[optB88-vdW] BeMg3S2Te2 (space group R3m): calculated band-gap energy = 1.53 eV
[HSE06+D3(BJ)] InCuBi2O2S2 (space group P-4m2), on the lattice of LiCuBi2O2S2: calculated band-gap energy = 0.00 eV
[rev-vdW-DF2] Hf2 Se4 Te2 Zr1 (space group #8), at 2 GPa: calculated band-gap energy = 0.00 eV
[HSE06@PBE] wurtzite CdS, -1% biaxial strain in the (10-10) plane: calculated band-gap energy = 2.13 eV; vs expt.: unstrained CdS (P63mc): band gap 2.4 eV (bulk)
[HSE12s] Ge1 Hf1 Pt1 (space group #62), +1% biaxial strain in the (010) plane: calculated band-gap energy = 0.00 eV
[r2SCAN meta-GGA] Ge2 Se1 Sn1 Te2 (space group #8), -0.75% uniaxial strain along [010]: calculated band-gap energy = 0.43 eV
[DFT-LDA] Co4 Ni5 Ru1 (space group #156): calculated band-gap energy = 0.00 eV
[HSE06 hybrid DFT] Ag2 Ge1 Te3 (space group #36): calculated band-gap energy = 0.74 eV; vs expt.: Ag2 Ge1 Te3 (phase not stated): band gap 0.25 eV (thermal gap, transport)